Computed values

[CCSD(T)//ωB97X-D3(BJ)] gaseous Ti(OH), name: hydroxotitanium (remark: not checked against measurements): anion vertical detachment energy = 0.95 eV
[r²SCAN-D4//ωB97X-D3(BJ)] gaseous Al(OH2), name: aquaaluminium (remark: not checked against measurements): vertical detachment energy (VDE) of the structurally rearranged anion = 1.14 eV
[ωB97M-V//ωB97X-D3(BJ)] gaseous C2H5Cl, name: chloroethane (remark: not checked against measurements; spin-contaminated; not a one-electron transition, so may not be a spectrum's first strong band): VDE of the anionic complex of weakly interacting fragments = 3.65 eV
[PBE0-D3(BJ)//ωB97X-D3(BJ)] gaseous Ru(dmae)2, name: bis(2-dimethylaminoethoxo)ruthenium (remark: not checked against measurements): anion vertical detachment energy = 0.20 eV
[PBE0-D3(BJ)//ωB97X-D3(BJ)] gaseous Fe(C2H4)(CO)4, name: tetracarbonyl(ethylene)iron (remark: not checked against measurements): VDE of the anionic complex of weakly interacting fragments = 2.93 eV
[ωB97M-V//ωB97X-D3(BJ)] gaseous Ir(acac), name: (acetylacetonato)iridium (remark: not checked against measurements; a ground state's spin is unsure; not a one-electron transition, so may not be a spectrum's first strong band): anion vertical detachment energy = 1.18 eV
[PBE0-D3(BJ)//ωB97X-D3(BJ)] gaseous YCl3(SMe2), name: trichloro(dimethyl sulfide)yttrium (remark: not checked against measurements; not a one-electron transition, so may not be a spectrum's first strong band): VDE of the anionic complex of weakly interacting fragments = 4.66 eV
[PBE0-D3(BJ)//ωB97X-D3(BJ)] gaseous InH3(NHMe2), name: (dimethylamine)trihydridoindium (remark: not checked against measurements; the ion is at best metastable): VDE of the anionic complex of weakly interacting fragments = 1.46 eV